crystal, symmetry, case, theory, upper cut-off frequency enclosing 50% of the integrated spectral thermal conductivity κ(ω) for 100 nm grains [cm⁻¹], upper cut-off frequency enclosing 90% of the integrated spectral thermal conductivity κ(ω) for 100 nm grains [cm⁻¹]
Mn2YO5, Pbam, evaluated at temperature T = 300 K, r²SCAN+U, 102, 255
AlGaCu2Se2S2, C2, evaluated at temperature T = 600 K, r2SCAN meta-GGA, 43, 81